Computed values

GW (G0W0 from r²SCAN) run on ZrBaO3 in I4/mcm, no. 140, +2.25% [100]/[001] shear strain finished: onset energy of strong light absorption (abs. coeff. 10/μm) = 5.536 eV, power reflection coefficient at 589 nm = 13.05 %, RI at 589 nm = 2.131, Im(ñ) at 589 nm = 0.000, RI at 193 nm = 2.774, Im(ñ) at 193 nm = 0.543